Computed values

## trigonal Al3In3P2Sb4 (No. 156)
HSE06 hybrid DFT results
E_form: -0.26 eV per atom

## monoclinic BaO7SrV2 (No. 5)
r2SCAN+D3(BJ) results
E_form: -3.00 eV per atom

## AgAsSnS4 (Imma)
r2SCAN meta-GGA results
E_form: -0.28 eV per atom

## trigonal Hf2N4Zr3 (No. 164)
HSE06 hybrid DFT results
remark: doubtful: it includes the strain energy of another functional's geometry
E_form: -1.65 eV per atom

## tetragonal As2Ru2Sr (No. 139)
AM05 results
E_form: -0.64 eV per atom

## gamma-Ge4O9Pb
MACE-MPA-0 (machine-learned potential) results
E_form: -1.75 eV per atom

## orthorhombic ordered Hg0.4Zn0.6S0.4Te0.6 (No. 44)
optB88-vdW results
E_form: -0.42 eV per atom

## Sn2SeTe (Pmm2)
optPBE-vdW results
E_form: -0.37 eV per atom

## hexagonal AgCuSn (No. 187)
r2SCAN+D3(BJ) results
E_form: 0.21 eV per atom

## orthorhombic LaSiZn (No. 47)
OFR2 results
remark: doubtful: it includes the strain energy of another functional's geometry
E_form: -0.69 eV per atom

## cubic AuNi4Ti (No. 216)
PET-OMat-S (machine-learned potential) results
E_form: -0.31 eV per atom

## tetragonal ordered Hf0.5Ti0.5Au (No. 99)
RPA@r2SCAN results
E_form: -0.48 eV per atom

## Li2GeTe3 (Imm2)
MS-B86bl results
remark: doubtful: it includes the strain energy of another functional's geometry
E_form: -0.54 eV per atom

## hexagonal Br5ClCs6 (No. 189)
AM05 results
remark: doubtful: it includes the strain energy of another functional's geometry
E_form: -1.83 eV per atom

## tetragonal Si2Ta2V (No. 127)
DFT-LDA results
E_form: -0.57 eV per atom

## Bf-BTi
revTPSS results
remark: doubtful: it includes the strain energy of another functional's geometry
E_form: -0.92 eV per atom
measured: BTi (Pnma): formation enthalpy -38.3 kcal/mol (298 K, high-temperature equilibrium)